First-principles data

formula & symmetry & observed & theory & E$_{form}$ [eV atom⁻¹] \\
\hline
scheelite-type sodium periodate & - & formation enthalpy -429.3 kJ/mol (298.15 K) & DFT (r2SCAN) & -0.73 \\
Co$_{2}$AlSi$_{3}$ & P-4m2 & - & DFT (r2SCAN) & -0.37 \\
YRu2B2 & I4/mmm & - & DFT (r2SCAN) & -0.55 \\
YCu$_{2}$ScTe$_{4}$ & P2/m & - & hybrid DFT (HSE06) & -1.04 \\
Re$_{3}$SnAs$_{6}$ & Cmce & - & r²SCAN+rVV10 & -0.12 \\
Mo2Si3 & I4/mmm & - & r²SCAN+rVV10 & -0.28 \\
TaO(AsO$_{4}$) & P4/n & - & DFT (r2SCAN) & -2.21 \\
ThPdAl & P-62m & - & DFT (r2SCAN) & -0.83 \\
Sn$_{2}$(BF$_{4}$)F$_{3}$ & P3m1 & - & DFT (r2SCAN) & -2.69 \\
ordered Rb$_{0.75}$K$_{0.25}$I & Pm-3m & - & r²SCAN+rVV10 & -1.70 \\
MgPt$_{4}$Al$_{4}$ & P4/m & - & DFT (PBE) & -0.91 \\
Ba$_{2}$CdIn & Fm-3m & - & DFT-LDA & -0.40 \\